r2SCAN on r2SCAN+rVV10 geometries run on a free-standing (110) film of 9 cation layers cut from rock salt (Fm-3m) MgO, bare (remark: not checked against measurements) finished: E_surf (mean of both faces) = 2.52 J/m², energy relative to the bulk rock salt (Fm-3m) phase = 433.3 meV per cation, magnitude of the vacuum potential step across the slab = 0.00 eV
LAK on r2SCAN geometries run on melt-quenched amorphous InGaZnO4 (quench rate 270 K/ps), In atom (bonded to 6 O; 3.83 Å from the defect) at an O vacancy holding one H (charge -1; as H on metal; the missing O was bonded to 2 In and 1 Ga; nearest metals Zn at 1.7 Å, In at 2.0 Å, In at 2.5 Å, Zn at 3.0 Å and Ga at 3.5 Å) (remark: such values missed their lab check, which had only other elements; a learned potential made the glass; it may ionize in a larger cell; metals trap two of the electrons, and in HSE06 such forms are almost never as stable as charge +1) finished: quadrupole coupling constant C_Q of ¹¹⁵In = 257 MHz
rev-vdW-DF2//r2SCAN+rVV10 run on β-Si3N4(0001) with 6.0 OH and 6.0 NH per nm², carrying the product of O-H* + Ru(tmm)(CO)3 → O-Ru(CO)3(tmm·H)*, reaction Ru(CO)3(tmm·H)* + H2 → RuH(CO)3* + tmm·H2, slab cell with a surface area of 1.50 nm² (remark: not checked against measurements; the slab has a lower form) finished: reaction barrier from the adsorbed state = 1.25 eV, transition-state level, with the zero of energy at the separated reactants = 1.18 eV, reaction energy before product desorption, relative to the separated reactants = -0.67 eV, ΔE_rxn (separated reactants → separated products) = 0.53 eV, desorption energy of the gaseous by-product = 1.20 eV
DFT (PBEsol) run on silicon carbide (space group No. 186), 4H polytype, (11-20) biaxial tension, equal in-plane strains, zero stress normal to the plane finished: average in-plane true stress at 12% biaxial strain = 42.0 GPa, average in-plane true stress at 14% biaxial strain = 44.2 GPa, average in-plane true stress at 16% biaxial strain = 45.3 GPa, average in-plane true stress at 18% biaxial strain = 45.1 GPa, average in-plane true stress at 20% biaxial strain = 44.0 GPa
optB88-vdW//rev-vdW-DF2 run on CH3C-covered Al/Ir-terminated IrAl(110), lateral cell area: 1.02 nm² (remark: not checked against measurements) finished: mean formation energy per adsorbate at 9.8 per nm², against CH4(g) and H2(g) = 2.55 eV
r2SCAN-D4//ωB97X-D3(BJ) run on gas-phase dissociative ionization e⁻ + IrCp(NMe3) → IrCp + NMe3⁺ + 2 e⁻ (remark: not checked against measurements) finished: thermodynamic energy threshold E_thr at 0 K = 9.27 eV
scalar-relativistic r2SCAN run on neutral Fe atom interacting with a neutral Pb atom in vacuum, classical trajectories on the repulsive branch of the lowest potential curve found, at the stated c.m. energy (remark: not checked against measurements) finished: MTCS at 100 eV = 4.80 Å², MTCS at 300 eV = 3.02 Å², MTCS at 1000 eV = 1.67 Å², MTCS at 3000 eV = 0.918 Å²
r2SCAN-D4/SMD//B3LYP-D4 run on cleavage of the Si–N bond of the silicon nitride cluster model Si(NH2)2F-NHSiH3 by HF in aqueous solution, plus 3 explicit H2O, etchant conc. 1 M, proceeding associatively (remark: this method missed its lab check) finished: free energy of adduct intermediate IM3 with respect to the isolated reactants at 25 °C = -87.7 kJ mol⁻¹, free energy of the adduct INT4 relative to the isolated reactants at 25 °C = -49.2 kJ mol⁻¹, ΔG‡ of TS5 measured from the separated reactants (H-transfer step, 25 °C) = -46.3 kJ mol⁻¹, Gibbs free energy of the fifth intermediate (adduct) relative to the separated reactants at 25 °C = -52.7 kJ mol⁻¹, free energy of the sixth transition state (Si-N bond breaking) relative to the isolated reactants at 25 °C = -36.5 kJ mol⁻¹, ΔG(separated reactants → product complex) at 25 °C = -115.2 kJ mol⁻¹
r2SCAN+rVV10 run on diamond(100)-(2×1), with one H on each dimer atom, band of the bend of CH bonded to three C (the higher in wavenumber of 2 such; 24 modes per cell), A_cell = 1.0 nm² (remark: not checked against measurements) finished: infrared intensity I⊥ (per cell, field perpendicular to the surface plane) = 2.3 km/mol
HSE06 ΔSCF on r2SCAN geometries run on amorphous Ga-Zn oxide (Ga:Zn = 5:1), O atom (of those within 4 Å) whose 1s level changes most at an O vacancy holding one H (charge +1) (remark: not checked against measurements; a learned potential made the glass; some sites include a lasting rearrangement of the glass) finished: intersite spread in the chemical shift of the O 1s photoelectron binding energy (1σ, 6 sites) = 0.69 eV
r2SCAN ΔSCF on r2SCAN+rVV10 geometries run on Mo(110)-(2×1) with 0.5 ML of O in threefold hollow sites, C atom (in CH3O; bonded to 3 H and O) of the adsorbed product of the step MeOH → OMe* + H* (MeOH dissociates at a bond to H), adsorption density 0.89 nm⁻² (remark: not checked against measurements; the product may have lower forms) finished: core-level C 1s binding-energy shift (relative to C bonded to 3 H and O in gaseous MeOH, after adding the adsorbate-free surface's work function) = -1.44 eV, initial-state part of the C 1s shift (relative to C bonded to 3 H and O in gaseous MeOH, after adding the adsorbate-free surface's work function) = 1.28 eV, final-state (screening) part of the C 1s shift (relative to C bonded to 3 H and O in gaseous MeOH, after adding the adsorbate-free surface's work function) = -2.72 eV
PBE0-D3(BJ) run on gas-phase reaction Sn(NEtMe)2 → Sn(NHMe)(NEtMe) + C2H4 finished: magnitude of the imaginary frequency at the transition state = 1096 cm^-1, C-H distance of the breaking bond at the TS = 1.686 Å, N-C distance of the breaking bond at the TS = 1.529 Å, interatomic distance between nitrogen and hydrogen in the transition state, for the bond that forms = 1.159 Å